First-principles data

| formula | space group | functional | result |
|---|---|---|---|
| tetragonal Mg2Rh | #139 | DFT-r2SCAN | r2SCAN electron-phonon resistivity at room temperature in the lowest-resistivity direction 4.96 μΩ-cm; resistivity anisotropy ρ_max/ρ_min (r2SCAN) 1.4; electron-phonon resistivity at 77 K in the Ziman approximation 0.94 μΩ-cm; temperature coefficient of the phonon-limited resistivity at room temperature in r2SCAN 0.37 % per K; electron transport lifetime τ_tr at room temperature (Drude model, r2SCAN) 25.8 fs; Drude plasma frequency calculated with r2SCAN 5.56 eV |
| tetragonal SrCu2As2 | #139 | DFT-r2SCAN | cell volume per atom 19.2 Å3/atom |
| hexagonal MgTiB4 | #191 | DFT-r2SCAN | density 3.52 g/cm³; cohesive energy per atom 5.82 eV per atom; N(E_F) 0.129 per eV per atom |
| monoclinic calcium ferrate(IV) | - | DFT-HSE06 | ΔH_f -2.06 eV per atom |
| Y3Pb2Ge3 | Cmcm | r2SCAN+rVV10 | magnetic moment 0.00 Bohr magnetons per atom |
| tetragonal LiPN2 | #122 | DFT-r2SCAN | magnetic moment 0.00 Bohr magnetons per atom |
| rhombohedral Li2Mg2O3 | #166 | DFT-HSE06 | magnetic moment 0.00 Bohr magnetons per atom |
| tetragonal CaNiSi3 | #107 | phonons alone in r2SCAN, at 300 K | mean free path of conduction electrons at room temperature with the r2SCAN meta-GGA 8.9 nm |